Computed values

Compound, Symmetry, Functional, Lightness (L*), CIELAB red-green coordinate a*, CIE b*, C*
Y3Cu2Si4, C2/m, DFT (r2SCAN), 74, -2, 7, 7
SrPtGa4, Cmcm, DFT (r2SCAN), 86, -1, 4, 4